r²SCAN + one-dimensional multiphonon theory with HSE06 coupling predicts that the complex formed by a Fe dopant on a Ga site and a Sn dopant on a Ga site in hexagonal GaN (total magnetization (μB): 5 for q = +1, 4 for q = 0, metastable minimum for q = 0) (remark: other routes probably dominate; such values missed their lab check badly, and real capture can be far faster) has an electron trapping cross-section at room temperature, direct multiphonon mechanism, trap charge +1 before capture of 2.4e-15 cm².
HSE06 + one-dimensional multiphonon theory gives the complex formed by a vanadium dopant on a Si site and a C vacancy in 4H-CSi (at h-C and h-Si lattice sites, total magnetization 2 μB for q = +1 and 1 μB for q = 0) (remark: the spin is unsure; the carrier changes its orbital on the way; such values missed their lab check badly, and real capture can be far faster) a hole capture cross section by direct multiphonon emission at room temperature for the defect in charge state 0 of 6.7e-19 cm², a hole capture cross section by direct multiphonon emission at 150 K for the defect in charge state 0 of 2.8e-19 cm², a hole capture cross section by direct multiphonon emission at 450 K for the defect in charge state 0 of 1.9e-18 cm², a Cp (300 K, direct multiphonon capture, defect charge q = 0 before capture) of 6.1e-12 cm³/s and an activation energy of the hole capture cross section near 300 K for charge state 0 of 0.06 eV.